compound  case  theory  remark  result
amorphous Ga-Zn oxide (Ga:Zn = 2:1)  O atom (bonded to 3 Ga; 3.26 Å from the defect) at interstitial H (charge -1; as a hydroxyl; nearest metals Zn at 2.4 Å, Ga at 2.4 Å, Ga at 2.4 Å, Zn at 2.5 Å and Ga at 2.6 Å)  HSE06 on r2SCAN geometries  such values missed their lab check; a learned potential made the glass; metals trap two of the electrons; includes a lasting rearrangement of the glass  ¹⁷O quadrupole coupling constant (C_Q) 6.53 MHz
a-In-Zn-O (cation ratio In:Zn = 2:1)  O atom (bonded to 3 In and 1 Zn; to 4 In and 1 Zn without the defect; 2.65 Å from the defect) at interstitial H (charge -1; as a hydroxyl; nearest metals Zn at 2.3 Å, In at 2.5 Å, In at 2.7 Å, In at 2.8 Å and In at 2.9 Å)  LAK on r2SCAN geometries  such values missed their lab check; a learned potential made the glass; it may ionize in a larger cell; metals trap two of the electrons, and in HSE06 such forms are almost never as stable as charge +1  ¹⁷O quadrupole coupling constant (C_Q) -2.02 MHz
a-In-Zn-O (cation ratio In:Zn = 5:1)  O atom (bonded to 3 In and 1 Zn; 2.85 Å from the defect) at an O vacancy holding two H (charge 0; as two H on metals; the missing O was bonded to 2 In and 1 Zn; nearest metals Zn at 1.9 Å, In at 2.2 Å, In at 2.4 Å, Zn at 3.2 Å and In at 3.4 Å)  LAK on r2SCAN geometries  such values missed their lab check; a learned potential made the glass; the structure isn't a minimum in HSE06  ¹⁷O quadrupole coupling constant (C_Q) 1.37 MHz
a-InGaZnO (In:Ga:Zn = 1:3:6)  O atom (bonded to 2 Ga and 1 Zn; 2.91 Å from the defect) at an O vacancy (charge +2; the missing O was bonded to 2 Ga and 1 Zn; nearest metals Ga at 2.0 Å, Zn at 2.5 Å, Zn at 3.1 Å, Ga at 3.2 Å and Zn at 3.4 Å)  LAK on r2SCAN geometries  such values missed their lab check; a learned potential made the glass; includes a lasting rearrangement of the glass  ¹⁷O quadrupole coupling constant (C_Q) -3.75 MHz
a-Ga-Zn-O (cation ratio Ga:Zn = 1:1)  O atom (bonded to 1 Ga and 3 Zn at 1.85 to 2.12 Å), defect-free, quenched sample 8  r2SCAN with semicore states  such values missed their lab check; a learned potential made the glass; the sign means little, as η is near 1  ¹⁷O quadrupole coupling constant (C_Q) 2.54 MHz
a-InGaZnO (In:Ga:Zn = 10:1:1)  O atom (bonded to 3 In at 2.06 to 2.14 Å), defect-free, quenched sample 7  LAK on r2SCAN geometries  such values missed their lab check; a learned potential made the glass  ¹⁷O quadrupole coupling constant (C_Q) -3.48 MHz
a-Ga-Zn-O (cation ratio Ga:Zn = 5:1)  O atom (bonded to 3 Ga; 2.87 Å from the defect) at an O vacancy (charge 0; the missing O was bonded to 3 Ga; nearest metals Ga at 1.5 Å, Ga at 1.6 Å, Ga at 2.2 Å, Ga at 3.1 Å and Zn at 3.5 Å)  HSE06 on r2SCAN geometries  such values missed their lab check; a learned potential made the glass  ¹⁷O quadrupole coupling constant (C_Q) 5.60 MHz
a-Ga-Zn-O (cation ratio Ga:Zn = 1:5)  O atom (bonded to 1 Ga and 3 Zn; 2.72 Å from the defect) at an O vacancy (charge 0; the missing O was bonded to 4 Zn; nearest metals Zn at 1.6 Å, Zn at 1.7 Å, Zn at 1.9 Å, Zn at 2.4 Å and Zn at 3.1 Å)  r²SCAN  such values missed their lab check; a learned potential made the glass  ¹⁷O quadrupole coupling constant (C_Q) -2.46 MHz; quadrupole asymmetry parameter η 0.70
a-In-Ga-O (cation ratio In:Ga = 1:2)  O atom (bonded to 1 In and 2 Ga; 3.26 Å from the defect) at an O vacancy (charge 0; the missing O was bonded to 2 In and 1 Ga; nearest metals Ga at 1.6 Å, In at 1.7 Å, In at 2.7 Å, In at 2.9 Å and Ga at 3.4 Å)  r²SCAN  such values missed their lab check; a learned potential made the glass  ¹⁷O quadrupole coupling constant (C_Q) 6.17 MHz; quadrupole asymmetry parameter η 0.27
a-InGaZnO (In:Ga:Zn = 2:3:1)  O atom (bonded to 1 Ga and 2 Zn at 1.80 to 1.91 Å), defect-free, quenched sample 4  r2SCAN with semicore states  such values missed their lab check; a learned potential made the glass  ¹⁷O quadrupole coupling constant (C_Q) 4.67 MHz
a-InGaZnO (In:Ga:Zn = 2:1:1)  O atom (bonded to 3 In; 3.14 Å from the defect) at an O vacancy with one H 3.4 Å away (charge -1; as H on metal; the missing O was bonded to 3 In and 1 Zn; the metals nearest to the vacant site are Ga at 1.6 Å, In at 1.7 Å, In at 2.4 Å, Zn at 3.0 Å and In at 3.6 Å)  LAK on r2SCAN geometries  such values missed their lab check; a learned potential made the glass; metals trap two of the electrons, and in HSE06 such forms are almost never as stable as charge +1  ¹⁷O quadrupole coupling constant (C_Q) 3.60 MHz
a-InGaZnO (In:Ga:Zn = 3:1:1)  O atom (bonded to 2 In, 1 Ga and 1 Zn; 3.76 Å from the defect) at interstitial H (charge +1; as a hydroxyl; nearest metals In at 2.4 Å, Zn at 2.6 Å, In at 2.6 Å, In at 2.9 Å and Ga at 3.0 Å)  HSE06 on r2SCAN geometries  such values missed their lab check; a learned potential made the glass  ¹⁷O quadrupole coupling constant (C_Q) -2.21 MHz
amorphous In-Ga-Zn oxide (In:Ga:Zn = 1:1:2)  O atom (bonded to 2 Ga and 1 Zn at 1.87 to 1.94 Å), defect-free, quenched sample 7  LAK on r2SCAN geometries  such values missed their lab check; a learned potential made the glass  ¹⁷O quadrupole coupling constant (C_Q) 4.65 MHz
a-In-Ga-O (cation ratio In:Ga = 2:1)  O atom (bonded to 3 In and 1 Ga at 1.93 to 2.34 Å), defect-free, quenched sample 4  r2SCAN with semicore states  such values missed their lab check; a learned potential made the glass  ¹⁷O quadrupole coupling constant (C_Q) -1.03 MHz
a-InGaZnO (In:Ga:Zn = 2:1:2)  O atom (bonded to 1 Ga and 3 Zn; 3.65 Å from the defect) at interstitial H (charge -1; as H on metal; nearest metals Zn at 1.7 Å, Zn at 1.7 Å, In at 3.2 Å, In at 3.2 Å and Zn at 3.5 Å)  HSE06 on r2SCAN geometries  such values missed their lab check; a learned potential made the glass; usually not the lowest form at this charge; the sign means little, as η is near 1  ¹⁷O quadrupole coupling constant (C_Q) -3.09 MHz
amorphous Ga<sub>2</sub>O<sub>3</sub>  O atom (bonded to 3 Ga; 3.90 Å from the defect) at interstitial H (charge +1; as a hydroxyl; nearest metals Ga at 2.4 Å, Ga at 2.4 Å, Ga at 2.6 Å, Ga at 2.7 Å and Ga at 3.4 Å)  HSE06 on r2SCAN geometries  such values missed their lab check; a learned potential made the glass  ¹⁷O quadrupole coupling constant (C_Q) 5.61 MHz
amorphous In-Ga-Zn oxide (In:Ga:Zn = 3:2:1)  O atom (bonded to 2 In and 1 Ga; 2.76 Å from the defect) at an O vacancy (charge +2; the missing O was bonded to 4 In; nearest metals In at 2.4 Å, In at 2.4 Å, In at 2.6 Å, In at 2.7 Å and Ga at 3.3 Å)  r²SCAN  such values missed their lab check; a learned potential made the glass; includes a lasting rearrangement of the glass  ¹⁷O quadrupole coupling constant (C_Q) 5.03 MHz; quadrupole asymmetry parameter η 0.61
a-In-Ga-O (cation ratio In:Ga = 3:1)  O atom (neighbours Ga at 1.89 Å (which has 4 O), Ga at 1.97 Å (4 O), In at 2.23 Å (6 O), In at 2.43 Å (5 O); 3.97 Å from the defect) at an O vacancy (charge +2; the missing O was bonded to 2 In and 2 Ga; nearest metals Ga at 2.0 Å, Ga at 2.1 Å, In at 2.6 Å, In at 2.7 Å and In at 3.6 Å)  HSE06 on r2SCAN geometries  such values missed their lab check; a learned potential made the glass; the sign means little, as η is near 1  ¹⁷O quadrupole coupling constant (C_Q) -3.59 MHz; quadrupole asymmetry parameter η 0.94
a-InGaZnO (In:Ga:Zn = 1:4:1)  O atom (bonded to 2 Ga and 1 Zn; 3.79 Å from the defect) at an O vacancy (charge 0; the missing O was bonded to 3 Ga; nearest metals Ga at 1.2 Å, Ga at 1.7 Å, Ga at 3.0 Å, Zn at 3.1 Å and Ga at 3.5 Å)  r²SCAN  such values missed their lab check; a learned potential made the glass  ¹⁷O quadrupole coupling constant (C_Q) 5.33 MHz; quadrupole asymmetry parameter η 0.37
a-InGaZnO (In:Ga:Zn = 3:1:2)  O atom (bonded to 3 In and 1 Zn; 3.19 Å from the defect) at an O vacancy with one H 3.3 Å away (charge -1; as H on metal; the missing O was bonded to 3 In and 1 Zn; the metals nearest to the vacant site are In at 1.7 Å, In at 2.1 Å, In at 2.5 Å, In at 2.7 Å and Zn at 3.7 Å)  HSE06 on r2SCAN geometries  such values missed their lab check; a learned potential made the glass; it may ionize in a larger cell; metals trap two of the electrons, and in HSE06 such forms are almost never as stable as charge +1  ¹⁷O quadrupole coupling constant (C_Q) 2.44 MHz
a-In-Zn-O (cation ratio In:Zn = 1:3)  O atom (bonded to 1 In and 3 Zn; 3.39 Å from the defect) at an O vacancy with one H 3.7 Å away (charge -1; as H on metal; the missing O was bonded to 4 Zn; the metals nearest to the vacant site are Zn at 1.3 Å, Zn at 1.7 Å, Zn at 1.7 Å, Zn at 2.8 Å and In at 3.3 Å)  HSE06 on r2SCAN geometries  such values missed their lab check; a learned potential made the glass; it may ionize in a larger cell; metals trap two of the electrons, and in HSE06 such forms are almost never as stable as charge +1; includes a lasting rearrangement of the glass  ¹⁷O quadrupole coupling constant (C_Q) 1.51 MHz
amorphous In-Zn oxide (In:Zn = 1:2)  O atom (bonded to 2 In and 2 Zn; 2.80 Å from the defect) at an O vacancy holding two H (charge +2; as one H on metal and a hydroxyl; the missing O was bonded to 2 In and 1 Zn; nearest metals Zn at 1.9 Å, In at 2.0 Å, In at 2.0 Å, In at 3.2 Å and Zn at 3.9 Å)  r²SCAN  such values missed their lab check; a learned potential made the glass  ¹⁷O quadrupole coupling constant (C_Q) 2.80 MHz; quadrupole asymmetry parameter η 0.32
a-In-Ga-O (cation ratio In:Ga = 1:1)  O atom (bonded to 2 In and 1 Ga; 2.95 Å from the defect) at an O vacancy holding one H (charge +1; as H on metal; the missing O was bonded to 3 Ga; nearest metals Ga at 1.7 Å, Ga at 2.0 Å, Ga at 2.3 Å, Ga at 3.3 Å and In at 3.5 Å)  HSE06 on r2SCAN geometries  such values missed their lab check; a learned potential made the glass  ¹⁷O quadrupole coupling constant (C_Q) 6.90 MHz
amorphous In-Ga-Zn oxide (In:Ga:Zn = 1:3:2)  O atom (bonded to 1 In and 2 Ga; 3.74 Å from the defect) (the higher in coupling of 2 such) at interstitial H (charge +1; as a hydroxyl; nearest metals Ga at 2.4 Å, In at 2.5 Å, In at 2.5 Å, Zn at 2.7 Å and Ga at 2.9 Å)  r²SCAN  such values missed their lab check; a learned potential made the glass  ¹⁷O quadrupole coupling constant (C_Q) 5.89 MHz; quadrupole asymmetry parameter η 0.28